Task: estimate the HSE06 result for Ga-on-As substitution close to the Al₂O₃/In₀.₅Ga₀.₅As(001) interface, In₀.₅Ga₀.₅As cation-terminated (site 8.0 Å inside In₀.₅Ga₀.₅As from interface 1, where the upper (001) face of In₀.₅Ga₀.₅As, terminated by cations, meets Al₂O₃, with 2 Ga and 2 In nearest neighbours) (remark: one site in one model; this method missed its lab check).
Answer: transition level above valence band of In0.5Ga0.5As (0/-1) 0.45 eV, transition level below conduction band of In0.5Ga0.5As (0/-1) 0.07 eV, transition level above valence band of amorphous Al2O3 (0/-1) 2.86 eV and transition level below conduction band of amorphous Al2O3 (0/-1) 2.58 eV